r2SCAN meta-GGA run on monoclinic Ta₂RuCN₂ (No. 6) finished: mean distance d_avg of the 6 nearest atoms from the Ru site = 2.219 Å